{"compound": "ScCu6Si2", "space_group": "P4/mmm, no. 123", "method": "PBEsol", "electronic DOS in a window of about ±0.4 eV centered on the Fermi energy [states/eV per atom]": 0.346}